| Formula | Symmetry | Theory | E_mix (ref. CdZn2Se3 and CdZn2Te3, both P3m1) [meV per atom] |
|---|---|---|---|
| CdZn2Te2Se | P3m1 | DFT (PBE) | 27.99 |